Compound	Space group	Method	Compression modulus [GPa]
Zr3VO	Pm-3m	PBEsol+U	150
ZnMn2SnO6	R3	PET-OMat-S (machine-learned potential)	140
Sr3SSe2	P-3m1	PBEsol	48
ordered Cs0.75K0.25I	Cmmm	PET-MAD-S 1.6 (machine-learned potential)	9
ordered Hg0.25Zn0.75S0.5Se0.5	Pm	Stillinger-Weber (force field)	75
ordered K0.5Li0.5TaO3	Fm-3m	BLYP	182
LiBSe2	I-42d	PBEsol	58
Sr2AuGe	Amm2	PBEsol	41
Cu2BeSiS3Se	Cm	PET-MAD-S 1.6+D3(BJ) (machine-learned potential)	89
CaYCdAg	F-43m	PBEsol	54
Zr4Pt4PbGeSn2	Cm	PBEsol	147
GaAl2B2As5	R3m	PET-OMat-S (machine-learned potential)	79